DFT results

At the r2SCAN+rVV10 level, Pt2PTe2 (space group P63/mmc) shows a mean Bader charge (Pt) of -0.31 e, a mean Bader charge (P) of 0.01 e and a mean Bader charge (Te) of 0.30 e.
At the r2SCAN meta-GGA level, Ti2RhGa (space group Cmmm) shows a mean Bader charge (Ti) of 1.20 e, a mean Bader charge (Rh) of -1.54 e and a mean Bader charge (Ga) of -0.86 e.
According to r2SCAN meta-GGA, hexagonal Sn2MnTa6 (space group P-62m, #189) has a mean Bader charge (Ta) of 0.54 e, a mean Bader charge (Mn) of -1.12 e and a mean Bader charge (Sn) of -1.07 e.
According to r2SCAN meta-GGA, orthorhombic Fe10ZrSi2 (space group Immm, #71) has a mean Bader charge (Zr) of 1.63 e, a mean Bader charge (Fe) of -0.06 e and a mean Bader charge (Si) of -0.53 e.
At the r2SCAN meta-GGA level, hexagonal Zn17Dy2 (space group P63/mmc, #194) shows a mean Bader charge (Dy) of 1.52 e and a mean Bader charge (Zn) of -0.18 e.
At the r2SCAN meta-GGA level, Chevrel-phase Mo6ThS8 shows a mean Bader charge (Th) of 2.38 e, a mean Bader charge (Mo) of 0.95 e and a mean Bader charge (S) of -1.01 e.
At the r2SCAN+rVV10 level, triclinic C6H4FeN3O4S (space group P-1, #2) shows a mean Bader charge (Fe) of 1.06 e, a mean Bader charge (C) of 0.02 e, a mean Bader charge (O) of -0.46 e, a mean Bader charge (N) of 0.17 e, a mean Bader charge (H) of 0.11 e and a mean Bader charge (S) of -0.28 e.
According to r2SCAN meta-GGA, orthorhombic RuNiMoW (space group Pmmm, #47) has a mean Bader charge (W) of 0.53 e, a mean Bader charge (Mo) of 0.53 e, a mean Bader charge (Ni) of -0.42 e and a mean Bader charge (Ru) of -0.64 e.